When a W-for-Ti substitution in rutile TiO2 (charge 0, spin 1, about Cs symmetry, nucleus: Ti with 6 O at 1.93 to 2.00 Å, 3.56 Å from the atom with the most spin) is calculated with PBEsol on HSE06 geometries (remark: not checked against measurements), the ⁴⁷Ti QCC is -6.62 MHz.